1. hexagonal gallium nitride, Mn-F pair (Mn(Ga)–F(i)), charge -1, spin 2, about Cs symmetry, nucleus: Ga with 4 N at 1.89 to 1.96 Å, 3.23 Å from the atom with the most spin, mean of 2 alike: DD-PBE0 on HSE06 geometries nuclear quadrupole coupling constant (NQCC) of gallium-69 -11.2 MHz, site spin magnetisation (Voronoi-cell integration) 0.006 electrons
2. beta-gallium oxide [C2/m], substitutional Mo on the Ga site (Mo(Ga)), charge 0, spin 3/2, on the Ga site with 6 O at a mean 2.00 Å, about Cs symmetry, nucleus: Ga with 6 O at 1.93 to 2.09 Å, 3.12 Å from the atom with the most spin, mean of 2 alike: DD-PBE0 on HSE06 geometries nuclear quadrupole coupling constant (NQCC) of gallium-69 12.1 MHz, site spin magnetisation (Voronoi-cell integration) 0.006 electrons